First-principles data

Formula	Space group	System	Functional	Remark	Energy of formation [eV/atom]	experiment
Fe1 Mn1 O6 Sc2	R3	-	DFT (PBE)	not the ground state	-2.46	-
Nb1 Si4 Ta1	F222	-	DFT-LDA	-	-0.57	-
MnS (manganese monosulfide)	P63/mmc	-	SevenNet-0 (machine-learned potential)	-	-0.52	MnS (amorphous): formation enthalpy = -213.8 kJ/mol (298 K, pink precipitate)
SbB2N3	P3m1	-	WC	doubtful: it includes the strain energy of another functional's geometry	0.01	-
O2 Pb1 Se1 Ti1	Pmm2	-	SevenNet-l3i5 (machine-learned potential)	-	-1.69	-
BaNi3Mn4O12	R-3	-	PBE+U	-	-1.71	-
Al1 C2 Ge1 Ta4	P-6m2	-	DFT (PBE)	-	-0.52	-
Ba2ScTaO6	Pmm2	-	DFT (PBEsol)	-	-3.27	-
beta-germanium(IV) nitride	P63/m	-	PBE+D3(BJ)	doubtful: it includes the strain energy of another functional's geometry	-0.08	Ge3N4 (phase not stated): formation enthalpy = -65.3 kJ/mol, or -0.0967 eV/atom (298 K)
Ba1 Cl1 P1 Ti1	R3m	-	DFT (PBE)	doubtful: it includes the strain energy of another functional's geometry	-1.14	-
Ge2 Ti1 Zr1	Amm2	-	DFT-LDA	-	-0.61	-
TiMoAl6	Cmmm	-	PET-MAD-S 1.6 (machine-learned potential)	-	-0.41	-
H2 Hf1 O6 Te1	R-3	-	MACE-MPA-0 (machine-learned potential)	-	-1.68	-
Al2 Cd1 Fe2 O7	C2/c	-	PBE+U	-	-2.34	-
As3AlB2N6	Amm2	-	rev-vdW-DF2	-	0.07	-
Hf1 Nb1 O8 V2	P2	-	DFT (r2SCAN)	doubtful: it includes the strain energy of another functional's geometry	-2.94	-
Sn4S3Se4Te	P3m1	-	optB88-vdW	-	-0.13	-
Al1 As1 Ga1 Sb1	R3m	-	DFT (r2SCAN)	doubtful: it includes the strain energy of another functional's geometry	-0.37	-
W4Se3Te5	P3m1	-	PET-OMat-S (machine-learned potential)	doubtful: it includes the strain energy of another functional's geometry	-0.22	-
gamma′-Fe4C	-	magnetic ordering: ferromagnetic	WC	doubtful: it includes the strain energy of another functional's geometry	0.09	-
Mo1 N2 Zr1	P-6m2	-	DFT-LDA	-	-1.49	-
Lu1 Nb1 O8 Ta1 Y1	P2	-	DFT (PBEsol)	-	-3.31	-
Bi1 Li2 Nb1 O6	R3	R3 chemical order, 23% hetero-pairs	DFT (PBEsol)	-	-1.84	-
ScAlN2	Pna21	-	rev-vdW-DF2	doubtful: it includes the strain energy of another functional's geometry	-1.70	-
Li2 Mg2 N1 P1	R3m	-	DFT (PBEsol)	-	-0.62	-
LiAlBiNbO6	Pm	-	DFT (PBE)	doubtful: it includes the strain energy of another functional's geometry	-2.27	-
InOCl	Fddd	-	r²SCAN+D3(BJ)-ATM	-	-1.41	-
C2 Si1 Ta1	P63mc	-	MACE-MPA-0 (machine-learned potential)	-	-0.07	-
Al1 O3 Ti1	P63/mmc	-	DFT (PBEsol)	-	-2.83	-
N3 Ru2 Ta4	C2/m	-	DFT (r2SCAN)	doubtful: it includes the strain energy of another functional's geometry	-0.66	-
WSTe	R3m	-	PBE+D3(BJ)	-	-0.31	-
Ag2 Au1 In3	Amm2	-	SevenNet-0 (machine-learned potential)	-	-0.04	-